DFT results

According to r2SCAN+rVV10, Co 3-atom cluster supported on TiN(111) with a complete NH layer occupying the next layer of N sites (remark: an idealized termination; this method missed its lab check; reactions weren't searched for, so a lower one may exist) has an energy difference E(surface bonds broken) − E(lowest intact form) of -0.30 eV.